According to r2SCAN, Gd(SeO3)Cl in No. 62 has a chlorine 3p occupation number per atom of 5.5, a chlorine 3p band centre (filled states only, valence band top at zero) of -1.14 eV, an oxygen 2p occupation number per atom of 4.8 and an oxygen 2p band centre (filled states only, valence band top at zero) of -2.37 eV.
At the r2SCAN level, CrRhPt in No. 12 shows a chromium 3d occupation number per atom of 4.9, a mean energy of the filled chromium 3d states measured from the Fermi level of -2.20 eV, a rhodium 4d occupation number per atom of 8.3, a mean energy of the filled rhodium 4d states measured from the Fermi level of -2.67 eV, a platinum 5d occupation number per atom of 8.9 and a mean energy of the filled platinum 5d states measured from the Fermi level of -3.79 eV.
At the r²SCAN+rVV10 level, CoGeTe3 in No. 148 shows a cobalt 3d occupation number per atom of 7.9, a cobalt 3d band centre (filled states only, valence band top at zero) of -1.66 eV, a germanium 4s occupation number per atom of 1.4, a germanium 4s band centre (filled states only, valence band top at zero) of -9.15 eV, a germanium 4p occupation number per atom of 2.6 and a tellurium 5s occupation number per atom of 1.8.
At the r2SCAN level, KY2NbO6 in No. 12 shows an oxygen 2p occupation number per atom of 4.9 and an oxygen 2p band centre (filled states only, valence band top at zero) of -1.93 eV.
According to r2SCAN, Sr2Au2Ge3 in No. 63 has a gold 5d occupation number per atom of 9.7, a mean energy of the filled gold 5d states measured from the Fermi level of -4.65 eV, a germanium 4s occupation number per atom of 1.6, a mean energy of the filled germanium 4s states measured from the Fermi level of -8.53 eV, a germanium 4p occupation number per atom of 3.3 and a mean energy of the filled germanium 4p states measured from the Fermi level of -2.78 eV.
According to r²SCAN+rVV10, Ba2AgInTe5 in Cmc21 has a silver 4d occupation number per atom of 9.9, a silver 4d band centre (filled states only, valence band top at zero) of -4.02 eV, a barium 5p occupation number per atom of 6.0, a barium 5p band centre (filled states only, valence band top at zero) of -13.29 eV, an indium 5s occupation number per atom of 1.1 and an indium 5s band centre (filled states only, valence band top at zero) of -6.09 eV.
At the r²SCAN+rVV10 level, C15H23NO5 in No. 1 shows a carbon 2p occupation number per atom of 2.7, a carbon 2p band centre (filled states only, valence band top at zero) of -5.29 eV, a hydrogen 1s occupation number per atom of 0.7, a hydrogen 1s band centre (filled states only, valence band top at zero) of -5.35 eV, an oxygen 2p occupation number per atom of 4.4 and an oxygen 2p band centre (filled states only, valence band top at zero) of -3.98 eV.
At the r²SCAN+rVV10 level, La4RhPtBr2 in P2/m shows a lanthanum 5d occupation number per atom of 2.0, a mean energy of the filled lanthanum 5d states measured from the Fermi level of -2.45 eV, a lanthanum 4f occupation number per atom of 0.2, a mean energy of the filled lanthanum 4f states measured from the Fermi level of -2.67 eV, a rhodium 4d occupation number per atom of 8.3 and a mean energy of the filled rhodium 4d states measured from the Fermi level of -2.97 eV.
According to r2SCAN, TlAl(CO3)2 in No. 148 has a carbon 2p occupation number per atom of 1.4, a carbon 2p band centre (filled states only, valence band top at zero) of -6.33 eV, an oxygen 2p occupation number per atom of 4.8 and an oxygen 2p band centre (filled states only, valence band top at zero) of -3.39 eV.
According to r2SCAN, Sr3InRhO6 in No. 167 has an indium 5s occupation number per atom of 0.6, an indium 5s band centre (filled states only, valence band top at zero) of -5.73 eV, an indium 5p occupation number per atom of 0.8, an indium 5p band centre (filled states only, valence band top at zero) of -3.88 eV, a rhodium 4d occupation number per atom of 7.3 and a rhodium 4d band centre (filled states only, valence band top at zero) of -2.30 eV.
According to r2SCAN, La9In2Sn in No. 123 has a lanthanum 5d occupation number per atom of 2.3, a mean energy of the filled lanthanum 5d states measured from the Fermi level of -1.10 eV, a lanthanum 4f occupation number per atom of 0.1, a mean energy of the filled lanthanum 4f states measured from the Fermi level of -0.79 eV, an indium 5s occupation number per atom of 1.2 and a mean energy of the filled indium 5s states measured from the Fermi level of -5.15 eV.
At the r2SCAN level, ZrNi8Zn3 in No. 156 shows a zirconium 4d occupation number per atom of 3.4, a mean energy of the filled zirconium 4d states measured from the Fermi level of -2.84 eV, a nickel 3d occupation number per atom of 8.9, a mean energy of the filled nickel 3d states measured from the Fermi level of -2.07 eV, a zinc 3d occupation number per atom of 10 and a mean energy of the filled zinc 3d states measured from the Fermi level of -7.35 eV.